First-principles data

| Crystal | Symmetry | Case | Method | Remark | Result |
|---|---|---|---|---|---|
| rhombohedral Cd6S4SeTe | R3, no. 146 | neutral Cd vacancy (next to 4 S), periodic cell with 24 atoms | DFT-HSE06 | - | calculated widest band gap in the vicinity of the Fermi level 1.797 eV; calculated gap between the highest occupied and lowest unoccupied levels 0.000 eV |
| tetragonal WCu4Al3 | P4/mmm, no. 123 | (110)-oriented surface, 7.8 Å slab | DFT-r2SCAN | - | calculated VBM–CBM gap 0.00 eV |
| FeBi2F8 | C2/m | (010) surface, 7.3 Å film | PBEsol+DMFT | - | calculated VBM–CBM gap 2.90 eV |
| monoclinic Hf3ZrSeTe7 | Cm, no. 8 | two-dimensional crystal, 1 ML | r²SCAN+rVV10 | doubtful: it includes the strain energy of another functional's geometry | E_form -0.97 eV/atom |
| In2CrAlO6 | R3 | F substituting for O (site 2 of 2), 8.33% F | PBEsol+DMFT | doubtful: the run may have ended in a false, metastable or unconverged electronic or spin state | maximum PM-phase persistent d-shell moment 2.931 μ_B; max. instantaneous d moment 3.047 μ_B |
| trigonal SrBi2O6 | P-31m, no. 162 | (11-20)-oriented surface, 11.2 Å slab | optB88-vdW | doubtful: it includes the strain energy of another functional's geometry | surface energy γ 1.12 J/m^2 |
| Fe2CoPt7Ni4 | P4mm | - | DFT-HSE06 | doubtful: the cell isn't fully relaxed | E_form -0.42 eV/atom |
| PdAuSnBi | P3m1 | neutral Pd vacancy, 36-atom cell | HISS | - | N(E) within ~0.4 eV of EF 0.350 states/eV per atom |
| rhombohedral Sc2Ir3Sn2 | R3m, no. 160 | neutral antisite Sn on the Ir sublattice (site 2 of 3), 28-atom supercell, elemental reference states | SevenNet-0 (machine-learned potential) | - | ΔEf 1.96 eV |
| tetragonal La2Ni2In | P4/mbm, no. 127 | (100)-oriented surface, 7.5 Å slab | PET-MAD-S 1.6 (machine-learned potential) | - | surface energy γ 1.03 J/m^2 |
| rhombohedral InAsF6 | R-3, no. 148 | - | DFT-HSE06 | - | calculated VBM–CBM gap 5.25 eV |
| Ta3W4Cr | P4/mmm | (110) surface, 8.9 Å film | DFT-HSE06 | - | WF 4.86 eV |